compound; space group; case; method; remark; result
titanium tungsten germanide (Ti2WGe6); C222, orthorhombic; -; DFT-PBEsol; -; density of states within about 0.2 eV of the Fermi level 0.316 states/eV per atom
zirconium diselenide; Fm-3m, cubic; -; DFT (LDA); doubtful; density of states within about 0.2 eV of the Fermi level 0.534 states/eV per atom
VTaSe4; P-6m2; -0.8% biaxial strain in the (0001) plane; DFT-r2SCAN; -; "density of states within about 0.2 eV of the Fermi level 0.456 states/eV per atom; spin polarisation near the Fermi level 6.62 %; largest spin moment on one atom 1.116 μB"
Co-Ni-Zn-Sn compound CoNiZnSn; P4mm, tetragonal; +2.4% biaxial strain in the (001) plane; DFT-PBE; -; "density of states within about 0.2 eV of the Fermi level 0.582 states/eV per atom; spin polarisation near the Fermi level 7.97 %; largest spin moment on one atom 0.692 μB; energy relative to the unstrained cell 8.537 meV/atom; mean in-plane stress, positive in tension 3.836 GPa"